Q: What does HSE give for interstitial O next to interstitial O in hexagonal La2O3 in P-3m1 (charge -1, spin 1/2, about C1 symmetry, nucleus: La with 7 O at 2.32 to 2.78 Å, 4.81 Å from the atom with the most spin) (remark: this charge is never the stable one; the isotropic part lacks core polarization)?
A: The isotropic ¹³⁹La hyperfine coupling a is 43.7 MHz and the axial ¹³⁹La hyperfine coupling b (A∥ = a + 2b) is 7.27 MHz.